- (121)-oriented Be3Al4O9 surface in P-1: r2SCAN ionization energy 6.3 eV
- V5O6 in Cm: HSE06 E_form -2.6 eV atom⁻¹
- NaBa31O31Br in I4mm: PBE0 E_form -2.5 eV atom⁻¹
- Ac2Si2S7 in P-1: HSE06 calculated min. direct gap 3.65 eV, calculated band gap including spin-orbit coupling 3.57 eV, density 4.59 g/cm3, decomposition energy (negative if stable) 6 meV per atom
- TlCuSc2S4 in P2/m: r2SCAN+rVV10 net magnetization 0.0 μ_B/atom
- AuScO2 in R-3m: HSE06 E_form -2.3 eV atom⁻¹
- ordered Ta0.5Nb0.5O2 in P21: G0W0@r2SCAN (with r2SCAN's spin-orbit coupling added) calculated direct QP gap (G₀W₀+SOC) 1.06 eV, smallest vertical gap minus band gap by single-shot GW including spin-orbit effects 0.00 eV
- CsSr2Au3 in Cmcm, (010) surface: r2SCAN surface formation energy 0.1 J/m²
- Mn9Ge in P4/m: r2SCAN E_form 0.0 eV atom⁻¹
- Hf3CoSi3 in C2/m: r2SCAN E_form -0.8 eV atom⁻¹
- Yb3Cd2As2Se2 in R-3m, point defect V_{Se}^{×}: r2SCAN vacancy-induced change in total magnetic moment 0.00 μ_B
- K2Mg4TiF14 in C2/m: HSE06 calculated min. direct gap 6.46 eV
- NiMo13S26 in R3: HSE06+D3 E_form -0.9 eV atom⁻¹
- B7O2N5F2 in P21: DD-r2SCANH smallest vertical gap relative to the band gap Eg, both from DD-r2SCANH 0.11 eV
- Co4(H2PO3)(H3PO2)(H2PO2)2Cl5·3H2O in P1: r2SCAN+U+rVV10 density 2.67 g/cm3, decomposition energy (negative if stable) 27 meV per atom
- La4Pd2HfTe8 in I-4: r2SCAN+rVV10 K0 57 GPa